| compound | symmetry | system | method | result |
|---|---|---|---|---|
| MgRu6As2P2 | Amm2 | - | PET-MAD-S 1.6 (machine-learned potential) | lowest ω$_{opt}$(Γ) (< 0 if imaginary) 95.67 1/cm |
| ordered In$_{0.5}$Ga$_{0.5}$P | No. 115 | same cell size and shape as InGaAs$_{2}$ | PW91 | lowest ω$_{opt}$(Γ) (< 0 if imaginary) 80.67 1/cm |
| marcasite-type RuSb$_{2}$ | No. 58 | ε$_{biax}$ = -1.5% in the (100) plane | GGA-PBEsol | lowest ω$_{opt}$(Γ) (< 0 if imaginary) 86.53 1/cm |
| defect chalcopyrite ZnGa$_{2}$S$_{4}$ | - | - | GGA-PBEsol | lowest ω$_{opt}$(Γ) (< 0 if imaginary) 104.3 1/cm; ε$_{∞}$ (isotropic average) 6.255; orientationally averaged refractive index in the long-wavelength limit 2.501; n$_{e}$ − n$_{o}$ 0.024 |
| SrMg$_{2}$N$_{2}$ | No. 164 | - | PET-OMat-S (machine-learned potential) | lowest ω$_{opt}$(Γ) (< 0 if imaginary) 132.9 1/cm |
| Fe$_{2}$Co$_{5}$Ni$_{3}$ | No. 156 | - | EAM (force field) | lowest ω$_{opt}$(Γ) (< 0 if imaginary) 38.66 1/cm |
| LuTaO$_{4}$ | No. 7 | - | MACE-MPA-0 (machine-learned potential) | lowest ω$_{opt}$(Γ) (< 0 if imaginary) 94.25 1/cm |
| AgO$_{4}$I | No. 121 | ε$_{biax}$ = -1% in the (001) plane | PBE+D3(BJ) | lowest ω$_{opt}$(Γ) (< 0 if imaginary) 69.27 1/cm |